GGA-PBEsol predicts that Ba₃LaO₄(0 1 0) (C2/m, monoclinic) (9.4 Å thick film) has a work function φ of 2.39 eV.
optB88-vdW predicts that Zr₄RuRh(1 0 1) (P4/mmm, tetragonal) (15.6 Å thick film) has a work function φ of 3.32 eV.
r²SCAN predicts that orthorhombic copper germanium selenide(0 1 0) (11.7 Å thick film) has a work function φ of 4.78 eV.
GGA-PBEsol predicts that fluorite protactinium dioxide(1 1 0) (3.8 Å thick film) has a work function φ of 2.32 eV.
HISS predicts that the (110) surface of TaIrZn2 (F-43m) (10.9 Å film) has a work function φ of 4.66 eV.
GGA-PBEsol gives TaAl₆(0 0 1) (I4/mmm, tetragonal) (14.3 Å thick film) a work function φ of 4.37 eV.
HISS gives TiPt₄(0 0 1) (Imma, orthorhombic) (14.0 Å thick film) a work function φ of 4.74 eV.
r²SCAN predicts that the (001) surface of Co2Cu2Al (I4/mmm) (7.1 Å film) (remark: doubtful) has a work function φ of 4.49 eV.
HSE predicts that TiMoGe₄(1 1 0) (F222, orthorhombic) (6.4 Å thick film) has a work function φ of 4.44 eV.
HISS gives a (110) film of HfZrAg2 (about 7 Å thick) a work function φ of 4.29 eV.
r²SCAN gives a film with its surfaces parallel to the (101̄1) planes of Fe₃SnGe (slab thickness of about 8 Å, indexed in the ordered cell, Fe atoms nearest the surface replaced with Ru) a work function φ of 4.60 eV.
r²SCAN+D3(BJ) predicts that a two-dimensional (2D) nanosheet of Nb₂WS₄Se₂ (Cm, monoclinic) (layer count 2) (remark: doubtful) has a work function φ of 6.09 eV.